Formula; Space group; Functional; Remark; Enthalpy of formation [eV atom⁻¹]
rhombohedral Hg7S4Se3; No. 160; AM05; doubtful: it includes the strain energy of another functional's geometry; -0.17
CaMg2S3; Immm; vdW-DF; -; -1.92
TiVTaS6; P3m1; LDA; doubtful: it includes the strain energy of another functional's geometry; -1.19
orthorhombic BeSiAs2; No. 33; r2SCAN; -; -0.29
monoclinic intermetallic LaAg3Ga; No. 8; r2SCAN+SOC; doubtful: it relaxed to a cell whose proportions differ from the given one's by over 8%; -0.29
monoclinic Cd3HgSTe3; No. 6; LDA; doubtful: it includes the strain energy of another functional's geometry; -0.33
cubic platinum aluminum silicide PtAlSi; No. 216; SG4; -; -0.75
trigonal HfTi2SiC4; No. 156; r2SCAN; -; -0.34